Simulation summary

According to PBE, C54 niobium disilicide has a lattice constant a of 4.814 Å, a b of 8.494 Å, a c lattice constant of 8.691 Å, a mass per unit volume of 5.572 g/cm³ and an avg. NN distance rNN of 2.558 Å. Experimentally, NbSi2 (P6222) has a density of 5.45 g/cm³ (pycnometric, pycnometry).